Sc$_2$OSe$_2$ (#12) was studied in r2SCAN (remark: without LO-TO splitting), where its highest-frequency Γ mode without LO–TO splitting equals 647 cm-1. Within r2SCAN, LiNbO3-type ZnSnO3 (R3c) (remark: without LO-TO splitting) is found to have a highest-frequency Γ mode without LO–TO splitting of 700 cm-1. Within r²SCAN+U, Sr$_3$Mn$_2$O$_6$ (#167) (remark: without LO-TO splitting) is found to have a highest-frequency Γ mode without LO–TO splitting of 616 cm-1. Within r2SCAN, LaVGe$_3$ (#194) (remark: without LO-TO splitting) is found to have a highest-frequency Γ mode without LO–TO splitting of 277 cm-1. Sc$_2$TeS$_2$ (#71) was studied in r²SCAN+rVV10 (remark: without LO-TO splitting), where its highest-frequency Γ mode without LO–TO splitting equals 338 cm-1. Ba$_2$PdCrO$_6$ (#164) was studied in r2SCAN (remark: has imaginary modes; without LO-TO splitting), where its highest-frequency Γ mode without LO–TO splitting equals 635 cm-1. triclinic Ca2LaRuO6 (P-1, no. 2) was studied in r2SCAN (remark: without LO-TO splitting), where its highest-frequency Γ mode without LO–TO splitting equals 698 cm-1. Tl$_2$ZrS$_3$ (#11) was studied in r²SCAN+rVV10 (remark: without LO-TO splitting), where its highest-frequency Γ mode without LO–TO splitting equals 324 cm-1. Within r2SCAN, ZrNbO4 (P21/c) (remark: has imaginary modes; without LO-TO splitting) is found to have a highest-frequency Γ mode without LO–TO splitting of 711 cm-1. NaScP$_2$S$_6$ (#43) was studied in r2SCAN (remark: without LO-TO splitting), where its highest-frequency Γ mode without LO–TO splitting equals 615 cm-1. Within r²SCAN+U, Ba$_3$Mn$_2$RuO$_9$ (#160) (remark: has imaginary modes; without LO-TO splitting) is found to have a highest-frequency Γ mode without LO–TO splitting of 708 cm-1. anti-bixbyite trimagnesium dinitride was studied in r2SCAN (remark: without LO-TO splitting), where its highest-frequency Γ mode without LO–TO splitting equals 626 cm-1. Within r²SCAN+rVV10, Cd$_3$AsI$_2$Br (#6) (remark: without LO-TO splitting) is found to have a highest-frequency Γ mode without LO–TO splitting of 249 cm-1. Within r2SCAN, L12 TiIr$_3$ (#221) (remark: without LO-TO splitting) is found to have a highest-frequency Γ mode without LO–TO splitting of 209 cm-1. Within r²SCAN+rVV10, AgCuAl$_2$Te$_4$ (#121) (remark: without LO-TO splitting) is found to have a highest-frequency Γ mode without LO–TO splitting of 343 cm-1. Within r²SCAN+rVV10, BaCaS2 (R-3m) (remark: without LO-TO splitting) is found to have a highest-frequency Γ mode without LO–TO splitting of 253 cm-1. Within r²SCAN+rVV10, Al$_2$SeS$_2$ (#12) (remark: without LO-TO splitting) is found to have a highest-frequency Γ mode without LO–TO splitting of 503 cm-1. Li$_5$VO(PO$_4$)$_2$ (#72) was studied in r²SCAN+U (remark: has imaginary modes; without LO-TO splitting), where its highest-frequency Γ mode without LO–TO splitting equals 1108 cm-1. Within r2SCAN, norsethite barium magnesium carbonate (#167) (remark: without LO-TO splitting) is found to have a highest-frequency Γ mode without LO–TO splitting of 1472 cm-1. Within r²SCAN+U, Zn2NiTa2O8 (C2/c) (remark: without LO-TO splitting) is found to have a highest-frequency Γ mode without LO–TO splitting of 857 cm-1. Within r2SCAN, ThOs2Si2 (I4/mmm) (remark: without LO-TO splitting) is found to have a highest-frequency Γ mode without LO–TO splitting of 396 cm-1. K$_2$AgP (#63) was studied in r²SCAN+rVV10 (remark: without LO-TO splitting), where its highest-frequency Γ mode without LO–TO splitting equals 301 cm-1. Ca$_2$AlRuO$_6$ (#12) was studied in r2SCAN (remark: without LO-TO splitting), where its highest-frequency Γ mode without LO–TO splitting equals 815 cm-1. Within r2SCAN, ZnPtF$_6$ (#148) (remark: without LO-TO splitting) is found to have a highest-frequency Γ mode without LO–TO splitting of 618 cm-1. Within PBEsol+U, Ag$_3$IrF$_7$ (#8) (remark: without LO-TO splitting) is found to have a highest-frequency Γ mode without LO–TO splitting of 577 cm-1. BaPt2O6 (P-31m) was studied in r2SCAN (remark: without LO-TO splitting), where its highest-frequency Γ mode without LO–TO splitting equals 654 cm-1. SnCl2·2H2O (P21/c) was studied in r²SCAN+rVV10 (remark: without LO-TO splitting), where its highest-frequency Γ mode without LO–TO splitting equals 3631 cm-1. SrAlIrO$_6$ (#149) was studied in r2SCAN (remark: has imaginary modes; without LO-TO splitting), where its highest-frequency Γ mode without LO–TO splitting equals 754 cm-1. Within r2SCAN, Bi2Ge3O9 (P63/m) (remark: without LO-TO splitting) is found to have a highest-frequency Γ mode without LO–TO splitting of 888 cm-1. Within r2SCAN, HoN (Fm-3m) (remark: without LO-TO splitting) is found to have a highest-frequency Γ mode without LO–TO splitting of 172 cm-1. C3H3MnNaO6 (P213) was studied in r²SCAN+U+rVV10 (remark: without LO-TO splitting), where its highest-frequency Γ mode without LO–TO splitting equals 2930 cm-1. TeS$_2$O$_8$ (#12) was studied in r²SCAN+rVV10 (remark: has imaginary modes; without LO-TO splitting), where its highest-frequency Γ mode without LO–TO splitting equals 1312 cm-1.